First-principles data

DFT (PBE) gives Sc2TaNbRu2Fe2 (P4mm) (1 + 1 superlattice) a mean density of states in a window of roughly ±0.4 eV centred on EF of 0.461 states/eV per atom, a near-EF spin polarization of 18.65 % and a largest on-site spin moment of 0.322 μB.
DFT (PBEsol) predicts that ordered Ge0.5Si0.5O2 (P21, No. 4) has a lattice parameter a of 4.994 Å, a length of lattice vector b of 5.033 Å, a unit-cell edge length c of 7.034 Å, a ρ of 3.094 g/cm³, a nearest-neighbor distance averaged over all atoms of 1.665 Å and an angle β between the conventional lattice vectors a and c of 90.23 °.
DFT (PBEsol) predicts that HfZrSiGeO8 (P2, No. 3) (periodic 2/2 multilayer) has a reciprocal of the direction-averaged inverse hole effective mass of 1.464 m₀.
Stillinger-Weber (force field) gives Zn4TeSSe2 (P3m1) (1 + 1 superlattice) a cell volume per atom of 23.7 A^3/atom.
DFT (PBE) predicts that Y2ScInN4 (R-3m, No. 166) (periodic 2/2 multilayer) has a computed bandgap of 0.57 eV.
DFT-LDA gives a sheet of TiSSe (two layers, parallel, Se over Ti) a mean density of states in a window of roughly ±0.2 eV centred on EF of 0.264 states/eV per atom.
DFT (PBE) predicts that ZrTaMo (Cmme, No. 67) (periodic 2/2 multilayer) has a mean nearest-neighbour (NN) distance of zirconium for a coordination number of 14 of 3.145 Å.
DFT (PBE) gives CoPtNi2 (P2/m, No. 10) a magnetic moment per atom of 0.86 Bohr magnetons per atom.
r2SCAN meta-GGA predicts that InAl2As2Bi (P3m1) has an enthalpy of formation of -0.28 eV per atom.
SCAN gives SnPbGeSi (P-4m2, No. 115) (periodic 2/2 multilayer) (remark: doubtful: the k-mesh, or the interpolation on it, may be too coarse) a mean density of states in a window of roughly ±0.4 eV centred on EF of 0.081 states/eV per atom.
PET-OMAD-S (machine-learned potential) gives Zr2CN (P-6m2) (2 + 2 superlattice) a cell volume per atom of 12.2 A^3/atom.
HSE06+D3(BJ)-ATM gives BaCdAsF (P4/nmm) a computed bandgap of 1.68 eV.
DFT (PBE) gives AlInGaSb3 (P-4m2, No. 115) (periodic 1/1 multilayer) a cell volume per atom of 32.2 A^3/atom.
MACE-MPA-0 (machine-learned potential) gives PdFeCoNi (Pmmm, No. 47) a cell volume per atom of 12.5 A^3/atom.
HSE06 hybrid DFT predicts that a two-dimensional crystal of WSTe (bilayer, 180° twist, S on top of Te) (remark: doubtful) has an E_vac − E_VBM of 3.44 eV.
MACE-MPA-0 (machine-learned potential) gives ordered Ta0.5Nb0.5C (Pmm2, No. 25) an arithmetic mean of the Voigt and Reuss shear moduli of 87.63 GPa, an E_Hill of 240.6 GPa, a highest Γ-point phonon frequency of the simulation cell of 505.0 cm^-1, a Poisson's ratio from the Hill-averaged bulk and shear moduli of 0.373, a longitudinal wave speed cL in a polycrystal of 6.409 km/s and a transverse acoustic velocity vT in polycrystalline form of 2.884 km/s.